DFT results

Within r2SCAN, Ti on Si's site next to interstitial O in 4H-SiC (P63mc) (4H polytype, charge 0, Cs symmetry, local vibrational mode: the 2nd highest of 2, in a phonon gap) (remark: the structure may be metastable in r2SCAN) is found to have a kinetic energy distribution (KED) fraction for one carbon atom 1.40 Å from the defect's oxygen of 0.43, a fractional contribution of the defect's oxygen atom to the kinetic energy of the mode of 0.18, a kinetic energy distribution (KED) fraction for one titanium atom 1.90 Å from the defect's oxygen of 0.11, a modal KE fraction (nearby Si, higher value of 2) of 0.07 and a fractional contribution of a nearby silicon atom to the kinetic energy of the mode (lesser of 2 such contributions) of 0.06.
one adsorbed Gd atom on an Ag(111) substrate was studied in PBEsol (remark: the same calculation in r2SCAN+rVV10 missed its lab check on barriers), where its adatom migration barrier for hopping in the most favourable direction equals 0.025 eV.
Within RPBE on rescaled rev-vdW-DF2 geometries, Co in place of one Ir atom 0.7 Å below the stepped Ir(211) surface (remark: the same calculation in rev-vdW-DF2 missed its lab check on pure metals) is found to have a substitution energy relative to bulk Ir and ferromagnetic bulk Co of 0.05 eV and an energy of segregation from the corresponding site 4.6 Å deep to this site (negative if favorable) of -0.06 eV.
The reaction [CH2O]* + Mo(cht)(CO)3 → [CH2O]Mo(cht)(CO)2* + CO (Mo(cht)(CO)3 = tricarbonyl(cycloheptatriene)molybdenum) at a full inhibitor layer of trimethoxy(propyl)silane (bound by Si(nPr)(OMe)3 → SiC5H13O2* + CH2O* + ½ H2; 2.0 per nm²) on bare W(110) (1.48 nm² cell, gas at 10 Pa) was studied in transition-state theory on optB88-vdW//r²SCAN+rVV10 (remark: not checked against measurements; from a constrained structure, not a true saddle; the constraint may raise the top; with estimated vibrations), where its log10 k_fwd (k_fwd in s⁻¹, adsorbed reactant) at 250 °C equals -10.4.